DFT results

We ran r²SCAN+rVV10 on barium tritelluride in P-42_1m and found that its bulk modulus is 29 GPa.